Calculated properties

1. SiF⁻ + O dissociation channel of isolated SiOF⁻: ωB97M-V//ωB97X-D3(BJ) (remark: not checked against measurements) dissociation energy at 0 K 7.85 eV